formula, system, functional, remark, result
amorphous-phase Ga2O3, "O atom (bonded to 3 Ga at 1.79 to 2.22 Å), quenched structure 2, no defects", DFT (r2SCAN), such values missed their lab check; a learned potential made the glass, quadrupole coupling C_Q of ¹⁷O 5.74 MHz; field-gradient asymmetry η 0.17
interstitial H in amorphous In-Ga-Zn oxide (In:Ga:Zn = 4:2:3), 168-atom sample no. 6, DFT (r2SCAN), a learned potential made the glass; not checked against measurements; the RPA puts such levels lower in energy, "transition level below conduction band (+1/-1, between each charge's most stable site, counting only the hydride at -1) -1.14 eV; transition level below conduction band (+1/-1, between each charge's most stable site) -0.92 eV"
cation–anion co-doped tetragonal Hf0.5Zr0.5O2 (P42/nmc) with Gd on 3.12% of cation sites and F on 1.56% of anion sites, "zero stress, one Zr16Hf15GdO63F special quasirandom structure (SQS)", HSE06 on r2SCAN+rVV10 geometries, not checked against measurements; 4f levels left out, highest filled level relative to the polar Pca21 phase's (aligned at the anions) -0.14 eV; lowest empty level relative to the polar Pca21 phase's (aligned at the anions) 0.06 eV
cubic indium oxide, "oxygen-site carbon paired with indium-site aluminum, charge state +4, C1 symmetry", HSE06 at r2SCAN's lattice, further local modes may be missing, mean distance from C to 2 O neighbours (for the defect's C) 1.273 Å; mean distance from Al to 3 O neighbours (for the defect's Al) 1.768 Å
anatase titanium dioxide, "missing titanium atom, charge 0, spin 1, about C1 symmetry, nucleus: O with 1 O at 1.21 Å, part of the defect and with the most spin", hybrid DFT (HSE06), the state is in doubt, isotropic ¹⁷O hyperfine coupling a -38.9 MHz; axial ¹⁷O hyperfine coupling b (A∥ = a + 2b) 48.2 MHz; quadrupole coupling eQVzz/h of ¹⁷O -8.54 MHz; field-gradient asymmetry η 0.11; net spin on the atom (in its Voronoi cell) 1.022 electrons; net s spin on the atom (in its PAW sphere) 0.015 electrons
gas-phase proton-transfer reaction WOF4 + CH3OH → WO(CH3O)F3 + HF, -, r2SCAN-D4//ωB97X-D3(BJ), the same calculation in ωB97M-V missed its lab check on activation energies; the saddle lies below the separated products, "activation enthalpy at 298 K (from separated reactants, singlet path) -11.0 kJ/mol"
isolated neutral Ca–Ir diatomic system, "lowest state found, classical two-body scattering using the repulsive portion of V(R), COM collision energy", scalar-relativistic CCSD(T), not checked against measurements, momentum-transfer cross section (at 100 eV) 4.13 Å²; momentum-transfer cross section (at 300 eV) 2.66 Å²
reaction NiPr2(g) → CH3CHNCH(CH3)2(g) + CH3(g), parent molecule: diisopropylaminyl radical, B2GP-PLYP-D3(BJ)//ωB97X-D3(BJ), not checked against measurements, bond dissociation energy at 0 K 0.69 eV
"RuAl(001)/KNbO3(001)/RuAl(001) capacitor (P4mm film, Ru-terminated electrodes) under short-circuit boundary conditions", "17-cation-layer film, KO termination, CsCl-structured RuAl strained to the film lattice, abrupt monodomain model", r2SCAN+rVV10, "the same calculation in HSE06 missed its lab check; the electrode is strained by up to 5.8%; sensitive to the k-mesh; carriers spilled into the film in r2SCAN+rVV10, so barriers and fields reflect a pinned band edge, not the interface", electron barrier (interface that the polarization points away from) 0.10 eV; electron barrier (interface that the polarization points toward) -0.34 eV; hole barrier (interface that the polarization points away from) 1.88 eV; hole barrier (interface that the polarization points toward) 2.32 eV
"In-Ga-Zn oxide (amorphous, 1:3:6 metal atomic ratio)", "O atom (bonded to 1 In, 1 Ga and 1 Zn; 3.49 Å from the defect) at an O vacancy (charge 0; the missing O was bonded to 1 In, 1 Ga and 1 Zn; nearest metals Ga at 1.7 Å, In at 1.8 Å, Zn at 2.5 Å, Zn at 3.3 Å and Zn at 3.5 Å)", DFT (r2SCAN), not checked against measurements; a learned potential made the glass; with the core hole its sign may differ, initial-state O 1s binding-energy shift (relative to its element's mean in the defect-free film) -0.71 eV; initial-state O 1s binding-energy shift (relative to the same atom without the defect) -0.04 eV
N2 adsorbed on Mo(110), -, optB88-vdW//rev-vdW-DF2, the same calculation in rev-vdW-DF2 missed its lab check on binding energies, harmonic free energy of adsorption at 10 Pa (200 °C) -0.34 eV; harmonic free energy of adsorption at 10 Pa (300 °C) -0.09 eV; harmonic free energy of adsorption at 10 Pa (400 °C) 0.15 eV
"In-Ga-Zn oxide (amorphous, 3:1:1 metal atomic ratio)", "O vacancy holding one H (charge 0; as H on metal; the missing O was bonded to 4 In; nearest metals In at 2.1 Å, In at 2.1 Å, In at 2.6 Å, In at 2.6 Å and In at 2.9 Å)", hybrid DFT (HSE06), not checked against measurements; a learned potential made the glass; it may ionize in a larger cell, energy relative to the mean of the two neighbouring charge states (positive if this form is never stable) 0.88 eV